zircon-type hafnium(IV) silicate, Ti at the Hf position, charge -2, spin 1, about Cs symmetry, nucleus: Ti with 8 O at 2.12 to 2.71 Å, part of the defect and with the most spin / PBEsol on HSE06 geometries (remark: transition-metal guests' couplings missed their lab check; the orbital term is left out, and may be large) / axial ⁴⁷Ti hyperfine coupling b (A∥ = a + 2b) -5.18 MHz